At the r²SCAN+rVV10 level, AgPt2Se3 (P-3m1) shows a formation energy per atom of -0.36 eV atom⁻¹.

According to HSE06, orthorhombic BaW2O6 (Pmma, orthorhombic) has a formation energy per atom of -2.33 eV atom⁻¹.

At the r²SCAN level, monoclinic Pd8InTe2 (C2/m, monoclinic) shows a formation energy per atom of -0.37 eV atom⁻¹.

At the r²SCAN level, monoclinic Y2ScTe4 (C2/m, monoclinic) shows a formation energy per atom of -1.59 eV atom⁻¹.

According to r²SCAN, monoclinic K2SnBi (P21/m, monoclinic) has a formation energy per atom of -0.46 eV atom⁻¹.

At the r²SCAN level, hexagonal Sr3Pd2Au3 (P-62m, hexagonal) shows a formation energy per atom of -0.71 eV atom⁻¹.

At the r²SCAN level, La3IrSn (Pnma) shows a formation energy per atom of -0.79 eV atom⁻¹.

At the r²SCAN level, orthorhombic K3AuGe4 (Pmmn, orthorhombic) shows a formation energy per atom of -0.32 eV atom⁻¹.

At the r²SCAN level, MgNi2Sn (Fm-3m) shows a formation energy per atom of -0.23 eV atom⁻¹.

At the r²SCAN level, tetragonal HfGeSe (P4/nmm, tetragonal) shows a formation energy per atom of -1.06 eV atom⁻¹.

At the r²SCAN+rVV10 level, tetragonal MgInAlS4 (I-4, tetragonal) shows a formation energy per atom of -1.20 eV atom⁻¹.

At the HSE06 level, orthorhombic AcTaO4 (Cmc21, orthorhombic) shows a formation energy per atom of -3.36 eV atom⁻¹.